K2LiAs in #160 | optB88-vdW (remark: doubtful: it relaxed to a cell whose proportions differ from the given one's by over 8%) | formation energy per atom: -0.6 eV/atom
BiSbS3 in Pmn21 | DFT-LDA (remark: doubtful: it includes the strain energy of another functional's geometry) | formation energy per atom: -0.4 eV/atom
TaNb2Mo5 in #139 | HSE (remark: doubtful: it includes the strain energy of another functional's geometry) | formation energy per atom: -0.1 eV/atom
Sr2CaBN3 in #123 | GGA-PBEsol | formation energy per atom: -1.1 eV/atom
GaAlBSb3 in #20 | SCAN | formation energy per atom: 0.1 eV/atom
MgHg2Sn2Se5 in #160 | r²SCAN | formation energy per atom: -0.5 eV/atom
ordered Al0.75In0.25P0.5As0.25Sb0.25 in #1 | PET-OMat-S (machine-learned potential) | formation energy per atom: -0.4 eV/atom
ordered SrZn2Al0.5In0.5Si in #5 | rev-vdW-DF2 (remark: doubtful: it includes the strain energy of another functional's geometry) | formation energy per atom: -0.3 eV/atom
As2S2Se in #58 | mBEEF (remark: doubtful: it includes the strain energy of another functional's geometry) | formation energy per atom: 0.0 eV/atom
NbRhSn in #216 | SevenNet-l3i5+D3(BJ) (machine-learned potential) | formation energy per atom: -0.5 eV/atom
TaVFe4Ga2 in #139 | GGA-PBEsol | formation energy per atom: -0.3 eV/atom
CaIrRhO6 in #149 | MS-PBEl | formation energy per atom: -1.2 eV/atom
half-Heusler LiInGe in #216 | optB88-vdW | formation energy per atom: -0.2 eV/atom
Ta6BSi2 in #189 | HSE (remark: doubtful: it includes the strain energy of another functional's geometry) | formation energy per atom: -0.5 eV/atom
B3Al2P2Sb3 in #160 | r²SCAN | formation energy per atom: -0.1 eV/atom
PdPtAgGa in #139 | HSE | formation energy per atom: -0.6 eV/atom
BAl2N3 in #36 | RPA@r²SCAN | formation energy per atom: -1.3 eV/atom
AlHfPd2 in #123 | r²SCAN | formation energy per atom: -0.8 eV/atom
K2HfF4Br2 in #12 | HSE (remark: doubtful: it includes the strain energy of another functional's geometry) | formation energy per atom: -3.0 eV/atom
HfTiLi in #129 | HSE | formation energy per atom: 0.2 eV/atom
BeScAlSe4 in I-4 | GGA-PBEsol | formation energy per atom: -1.0 eV/atom
MgInSc2Ni in #63 | BLYP | formation energy per atom: -0.4 eV/atom
MgRhZn in #107 | DFT-LDA | formation energy per atom: -0.4 eV/atom
LiMg2AlSe4 in #82 | PET-MAD-S 1.6 (machine-learned potential) | formation energy per atom: -1.4 eV/atom